Calculated properties

When the etch step F2(g) → F (on a further Ge) + F (on its neighbour Si and the site's own Ge), with the surface's Si-Ge (the named bond) parted (the first reaction of F2 near the Ge-Si back bond of (*Si)2(*SiF)GeF) on Si0.5Ge0.5(100)-(2×1), with one F on each dimer atom (at a site where one Si atom starts bonded to Si at 2.35, Ge at 2.39, Ge at 2.40, Ge at 2.40 Å, 1.22 nm² cell) is calculated with transition-state theory on HSE06-D3(BJ)//r²SCAN+rVV10 (remark: r2SCAN+rVV10 missed its lab check on barriers; another bond may react more easily; one random arrangement of the alloy), the log10 of the rate of crossing the barrier in s⁻¹ (from the gas at 1 Torr, per free site, 25 °C) is 1.0, the log10 of the rate of crossing the barrier in s⁻¹ (from the gas at 1 Torr, per free site, 250 °C) is 1.9 and the log10 of the rate of crossing the barrier in s⁻¹ (from the gas at 1 Torr, per free site, 600 °C) is 2.6. When the etch step NF3(g) → F (on 1 Mg) + NF2 (on 3 Mg and 1 O) (NF3 breaking its N-F bond) on bare (100) surface of MgO (simulation cell of 1.41 nm²) is calculated with transition-state theory on RPBE//r²SCAN+rVV10 (remark: not checked against measurements), the log10 of the rate of crossing the barrier in s⁻¹ (from the gas at 1 Torr, per free site, 25 °C) is -19.1, the log10 of the rate of crossing the barrier in s⁻¹ (from the gas at 1 Torr, per free site, 250 °C) is -9.9 and the log10 of the rate of crossing the barrier in s⁻¹ (from the gas at 1 Torr, per free site, 600 °C) is -4.8. We ran transition-state theory on r²SCAN+rVV10 on the reaction AsH3(g) → AsH2* + H* (dissociative adsorption) at two bonded surface atoms (bare Ge and bare Ge) on Ge(110) surface with all other surface sites capped by H (A = 1.36 nm² per surface cell) (remark: this method missed its lab check on barriers) and found that its log10 of the rate of crossing the barrier in s⁻¹ (from the gas at 1 Torr, per free site, 300 °C) is 2.2, its log10 of the rate of crossing the barrier in s⁻¹ (from the gas at 1 Torr, per free site, 400 °C) is 2.3, its log10 of the rate of crossing the barrier in s⁻¹ (from the gas at 1 Torr, per free site, 500 °C) is 2.3, its log10 of the rate constant of crossing the barrier in s⁻¹ (from the adsorbed state, 300 °C) is 7.5, its log10 of the rate constant of crossing the barrier in s⁻¹ (from the adsorbed state, 400 °C) is 8.3 and its log10 of the rate constant of crossing the barrier in s⁻¹ (from the adsorbed state, 500 °C) is 8.8. We ran transition-state theory on RPBE//r²SCAN+rVV10 on the reaction O-AlMe(OiPr)* + H → O-AlMe(OCMe2)* + H2 (hydrogen abstraction by a radical; following O-H* + AlMe2(OiPr) → O-AlMe(OiPr)* + CH4; the grafted Al is bonded to one O and one OH of the surface) on alpha-cristobalite SiO₂ (101) surface, single silanol coverage 4.9 /nm² (A = 1.63 nm² per surface cell) (remark: not checked against measurements) and found that its log10 of the rate of crossing the barrier in s⁻¹ (from the gas at 1 Torr, per free site, 100 °C) is 5.2, its log10 of the rate of crossing the barrier in s⁻¹ (from the gas at 1 Torr, per free site, 200 °C) is 5.2, its log10 of the rate of crossing the barrier in s⁻¹ (from the gas at 1 Torr, per free site, 300 °C) is 5.3 and its log10 of the rate of crossing the barrier in s⁻¹ (from the gas at 1 Torr, per free site, 400 °C) is 5.3. We ran transition-state theory on RPBE//r²SCAN+rVV10 on the reaction GeH4(g) → GeH3* + H* (dissociative adsorption) at neighbouring atoms of two dimers in one row (bare Si and bare Si) on otherwise hydrogen-covered silicon (001)-(2×1) surface (A = 2.36 nm² per surface cell) (remark: r2SCAN+rVV10 missed its lab check on barriers; the saddle may be that of another motion) and found that its log10 of the rate of crossing the barrier in s⁻¹ (from the gas at 1 Torr, per free site, 400 °C) is 2.3, its log10 of the rate of crossing the barrier in s⁻¹ (from the gas at 1 Torr, per free site, 600 °C) is 2.5, its log10 of the rate of crossing the barrier in s⁻¹ (from the gas at 1 Torr, per free site, 800 °C) is 2.7 and its log10 of the rate of crossing the barrier in s⁻¹ (from the gas at 1 Torr, per free site, 1000 °C) is 2.8. When the reaction Al(CH3)3(g) + NH2* → NH(Al(CH3)2)* + CH4(g) (exchange with a surface group; the two bonds swap partners) at a surface Ga atom on otherwise H-covered GaN(0001) (H on three top atoms in four, a neighbouring Ga bears H, 1.05 nm² cell) is calculated with transition-state theory on rev-vdW-DF2//r²SCAN+rVV10 (remark: not checked against measurements; other bonds change too; the surface rearranged as it relaxed), the log10 of the rate of crossing the barrier in s⁻¹ (from the gas at 1 Torr, per free site, 700 °C) is 0.8, the log10 of the rate of crossing the barrier in s⁻¹ (from the gas at 1 Torr, per free site, 900 °C) is 0.6 and the log10 of the rate of crossing the barrier in s⁻¹ (from the gas at 1 Torr, per free site, 1100 °C) is 0.5. When the etch step CHF3(g) → CHF2 (on 1 Cu) + F (on 3 Cu) (CHF3 breaking its C-F bond) on clean Cu(100) (surface area of 1.01 nm² per cell) is calculated with transition-state theory on RPBE//r²SCAN+rVV10 (remark: not checked against measurements), the log10 of the rate of crossing the barrier in s⁻¹ (from the gas at 1 Torr, per free site, 25 °C) is -28.0, the log10 of the rate of crossing the barrier in s⁻¹ (from the gas at 1 Torr, per free site, 250 °C) is -14.4 and the log10 of the rate of crossing the barrier in s⁻¹ (from the gas at 1 Torr, per free site, 600 °C) is -6.9. When the reaction O-ZnEt* + H2O → O-Zn(OH)* + C2H6 (co-reactant's ligand exchange; following O-H* + ZnEt2 → O-ZnEt* + C2H6; the grafted Zn is bonded to one O and two OH of the surface) on hydroxylated β-Ga₂O₃ substrate, (010) face, OH site density 5.8 nm^-2 (terminal) and 5.8 nm^-2 (bridging) (A = 1.37 nm² per surface cell) is calculated with transition-state theory on RPBE//r²SCAN+rVV10 (remark: r2SCAN+rVV10 missed its lab check on barriers; the barrier may be largely the molecule's release from another site), the log10 of the rate of crossing the barrier in s⁻¹ (from the gas at 1 Torr, per free site, 100 °C) is -5.5, the log10 of the rate of crossing the barrier in s⁻¹ (from the gas at 1 Torr, per free site, 200 °C) is -4.1, the log10 of the rate of crossing the barrier in s⁻¹ (from the gas at 1 Torr, per free site, 300 °C) is -3.1 and the log10 of the rate of crossing the barrier in s⁻¹ (from the gas at 1 Torr, per free site, 400 °C) is -2.4. When the reaction AsH3(g) → AsH2* + H* (dissociative adsorption; AsH2 goes to the Ga atom and H to the Ge atom) at the two atoms of one dimer (bare Ge and bare Ga) on clean germanium (001) surface with a 2×1 reconstruction (A = 2.56 nm² per surface cell) is calculated with transition-state theory on r²SCAN+rVV10 (remark: this method missed its lab check on barriers; a higher saddle may lie on the way), the log10 of the rate of crossing the barrier in s⁻¹ (from the gas at 1 Torr, per free site, 300 °C) is 2.5, the log10 of the rate of crossing the barrier in s⁻¹ (from the gas at 1 Torr, per free site, 400 °C) is 2.6 and the log10 of the rate of crossing the barrier in s⁻¹ (from the gas at 1 Torr, per free site, 500 °C) is 2.6. When the etch step *HfF + HF(g) → *HfF-F + H (on 1 O) (HF splitting its H-F bond; once the site has reacted with 1 HF) on clean amorphous HfO₂ surface (surface area of 1.19 nm² per cell) is calculated with transition-state theory on RPBE//r²SCAN+rVV10 (remark: not checked against measurements; one patch of a glass that a learned potential made), the log10 of the rate of crossing the barrier in s⁻¹ (from the gas at 1 Torr, per free site, 25 °C) is -4.5, the log10 of the rate of crossing the barrier in s⁻¹ (from the gas at 1 Torr, per free site, 250 °C) is -1.5, the log10 of the rate of crossing the barrier in s⁻¹ (from the gas at 1 Torr, per free site, 600 °C) is 0.1 and the log10 of the rate constant of crossing the barrier in s⁻¹ (from the adsorbed state, 25 °C) is 3.1. When the reaction N-SiH2I* + NH3 → N-SiH2(NH2)* + HI (co-reactant's ligand exchange; following N-H* + SiH2I2 → N-SiH2I* + HI; the grafted Si is bonded to one NH of the surface) on β-Si3N4(0001) with 6.0 NH2 and 6.0 NH per nm² (1.50 nm² cell) is calculated with transition-state theory on ωB97M-V//r²SCAN+rVV10 with a CCSD(T) cluster correction (remark: r2SCAN+rVV10 missed its lab check on barriers; the products lie above the transition state), the log10 of the rate of crossing the barrier in s⁻¹ (from the gas at 1 Torr, per free site, 100 °C) is -1.3, the log10 of the rate of crossing the barrier in s⁻¹ (from the gas at 1 Torr, per free site, 200 °C) is -0.6, the log10 of the rate of crossing the barrier in s⁻¹ (from the gas at 1 Torr, per free site, 300 °C) is -0.1, the log10 of the rate of crossing the barrier in s⁻¹ (from the gas at 1 Torr, per free site, 400 °C) is 0.2, the log10 of the rate constant of crossing the barrier in s⁻¹ (from the adsorbed state, 100 °C) is 5.1 and the log10 of the rate constant of crossing the barrier in s⁻¹ (from the adsorbed state, 200 °C) is 6.4. We ran transition-state theory on RPBE//r²SCAN+rVV10 on the ligand transfer F* + SiCl4 → Cl* + SiFCl3, which hands Cl to a top Al atom (originally bonded to 3 O and 3 F) on fluorinated α-Al2O3(0001), with 15.3 F per nm² (1.37 nm² cell) (remark: r2SCAN+rVV10 missed its lab check on barriers; a higher saddle may lie on the way; a surface atom is also pulled from its site) and found that its log10 of the rate of crossing the barrier in s⁻¹ (from the gas at 1 Torr, per free site, 150 °C) is -31.4, its log10 of the rate of crossing the barrier in s⁻¹ (from the gas at 1 Torr, per free site, 250 °C) is -25.0 and its log10 of the rate of crossing the barrier in s⁻¹ (from the gas at 1 Torr, per free site, 350 °C) is -20.7. We ran transition-state theory on RPBE//r²SCAN+rVV10 on the reaction SiH4(g) → SiH3* + H* (dissociative adsorption; SiH3 goes to the P atom and H to the Ga atom) at two bonded surface atoms (bare Ga and bare P) on clean (110) GaP (in-plane supercell area of 1.25 nm²) (remark: r2SCAN+rVV10 missed its lab check on barriers) and found that its log10 of the rate of crossing the barrier in s⁻¹ (from the gas at 1 Torr, per free site, 400 °C) is -8.4, its log10 of the rate of crossing the barrier in s⁻¹ (from the gas at 1 Torr, per free site, 550 °C) is -6.4 and its log10 of the rate of crossing the barrier in s⁻¹ (from the gas at 1 Torr, per free site, 700 °C) is -5.0. When the etch step (*C)3SiF + HF(g) → (*C)2SiF2 + *CH (HF breaking the Si-C back bond) on SiC (4H polytype, (0001) surface, each top Si singly F-terminated) (simulation cell of 0.98 nm²) is calculated with transition-state theory on HSE06-D3(BJ)//r²SCAN+rVV10 (remark: r2SCAN+rVV10 missed its lab check on barriers; on the hexagonally stacked one of this polytype's two terraces), the log10 of the rate of crossing the barrier in s⁻¹ (from the gas at 1 Torr, per free site, 25 °C) is -42.2, the log10 of the rate of crossing the barrier in s⁻¹ (from the gas at 1 Torr, per free site, 250 °C) is -23.1 and the log10 of the rate of crossing the barrier in s⁻¹ (from the gas at 1 Torr, per free site, 600 °C) is -12.9.